DFT results

At the GGA-PBEsol level, the (100) surface of SrAu2ZnGa (I-4m2) (12.9 Å film) shows a work function of 3.67 eV.
According to LDA, tetragonal NiBi4(101) surface (P4/nbm) (film 9.0 angstroms in thickness) has a work function of 4.05 eV.
At the r²SCAN+SOC level, the (110) surface of MgHf2Zr (P4mm) (8.8 Å film) shows a work function of 3.75 eV.
At the vdW-DF-C09 level, monoclinic CaGa4(010) surface (C2/m) (film 12.1 angstroms in thickness) shows a work function of 3.82 eV.